Computed values

| Crystal | Space group | Method | Surface energy of the most stable facet and termination [J m⁻²] | Work function Φ for the most stable facet and termination [eV] |
|---|---|---|---|---|
| YTi6Rh3 | Cmcm | r²SCAN | 0.85 | 2.91 |
| La3C2O2 | I4/mmm | r²SCAN+rVV10 | 0.79 | 2.21 |